- protolytic elimination of CH4 from Zn(CH3)2 + N2H4 to form Zn(NH2NH)(CH3) in the gas phase: CCSD(T)//ωB97X-D3(BJ) (remark: the same calculation in ωB97M-V missed its lab check on activation energies; its basis overbinds saddles with such heavy atoms, so the barrier is probably too low) enthalpy of the singlet transition state relative to the separated reactants at 298 K 96.5 kJ/mol
- the gas-phase reaction WCl5 + Si(OH)(NH2)3 → W(OSi(NH2)3)Cl4 + HCl, second reactant: a molecular model of a silanol on nitride; surface modeled: silicon nitride: PBE0-D3(BJ)//ωB97X-D3(BJ) (remark: not checked against measurements; strong spin-orbit coupling is left out) enthalpy of activation at 298 K (doublet pathway, from separated reactants) -31.3 kJ/mol
- gas-phase reaction OCHNCO → NHCO + CO: RPBE//PBE0-D3(BJ) (remark: the same calculation in ωB97M-V missed its lab check on main-group barriers) ΔH‡ at 298 K for one step 203.3 kJ/mol
- gas-phase reaction RuO4 + SiF(OSiH3)3 → RuO3(OSi(OSiH3)3)F, second reactant: a molecular model of a fluoride; surface modeled: silica: r²SCAN-D4//ωB97X-D3(BJ) (remark: not checked against measurements; the saddle lies below the product; a lower saddle may exist) enthalpy of the singlet transition state relative to the separated reactants at 298 K 116.7 kJ/mol
- gas-phase reaction MoOCl4 + Si(OOH)(OSiH3)3 → Mo(OOSi(OSiH3)3)(OH)Cl4, second reactant: a molecular model of a hydroperoxide; surface modeled: silica: PBE0-D3(BJ)//ωB97X-D3(BJ) (remark: not checked against measurements; another of the model's groups binds in the highest saddle, which may lie too low) enthalpy of the singlet transition state relative to the separated reactants at 298 K 93.6 kJ/mol
- gas-phase reaction GeI4 + H2S → GeI3(SH) + HI: r²SCAN-D4//PBE0-D3(BJ) (remark: not checked against measurements; the barrier from the reactants' complex may be much higher) one-step enthalpic barrier at 298 K, measured from the isolated reactants 111.8 kJ/mol
- ZnCl + SiCl4 abstraction channel of the gas-phase ZnCl2 + SiCl3 reaction: PBE0-D3(BJ)//ωB97X-D3(BJ) (remark: the same calculation in ωB97M-V missed its lab check on activation energies) enthalpy of activation at 298 K (doublet pathway, from separated reactants) 5.6 kJ/mol
- gas-phase reaction AlH2(MeCp) → AlH + cyclo[C(CH3)CHCH2CHCH]: PBE0-D3(BJ) (remark: the same calculation in ωB97M-V missed its lab check on main-group barriers; the saddle lies below the separated products; a bond opens before this saddle, over an unknown barrier) ΔH‡ at 298 K for one step 198.4 kJ/mol, ΔS‡ at 298 K and 1 bar for one step -7 J/(mol K)
- gas-phase silyl group transfer between VOCl3 and SiH4 producing VO(SiH3)Cl2 and HCl: r²SCAN-D4//ωB97X-D3(BJ) (remark: not checked against measurements) enthalpy of the singlet transition state relative to the separated reactants at 298 K 152.6 kJ/mol
- abstraction reaction ZrCl4 + H → ZrCl3 + HCl in the gas phase: ωB97M-V//ωB97X-D3(BJ) (remark: this method missed its lab check on activation energies) enthalpy of activation at 298 K (doublet pathway, from separated reactants) 41.2 kJ/mol
- the gas-phase reaction NCCHO → HCN + CO: ωB97M-V//PBE0-D3(BJ) (remark: this method missed its lab check on main-group barriers) ΔH‡ at 298 K for one step 267.2 kJ/mol
- gas-phase reaction BF3 + H2S → BF2(SH) + HF: CCSD(T)//PBE0-D3(BJ) (remark: not checked against measurements; the barrier from the reactants' complex may be much higher) one-step enthalpic barrier at 298 K, measured from the isolated reactants 132.1 kJ/mol